DFT results

LaPt2Ge2 [I4/mmm]; r2SCAN; net magnetic moment μ: 0.00 Bohr magnetons per atom
HfTiF8 [C2/c]; r²SCAN+rVV10; theoretical band gap Eg: 4.62 eV